Calculated properties

Crystal & Case & Functional & Remark & Result \\
\hline
H2O* → OH* + H* on Mo(110) already carrying 6.2 × 10¹⁴ Br adatoms/cm² & 1.12 nm² cell & optB88-vdW//rev-vdW-DF2 & the same calculation in rev-vdW-DF2 missed its lab check on clean surfaces' barriers & activation energy from the adsorbed reactant 0.64 eV; reverse activation energy relative to the separately adsorbed products 1.78 eV; transition-state energy relative to that on the clean surface, both referenced to the gas phase 0.21 eV \\
I–H bond scission in adsorbed HI on Rh(111) with an I precoverage of 6.0 × 10^14 cm⁻² & 1.01 nm² cell & r²SCAN+rVV10//rev-vdW-DF2 & the same calculation in rev-vdW-DF2 missed its lab check on clean surfaces' barriers; the saddle is mainly another motion than the bond's breaking; the slab's lower magnetic state isn't used & activation energy from the adsorbed reactant 0.19 eV; reverse activation energy relative to the separately adsorbed products 1.19 eV \\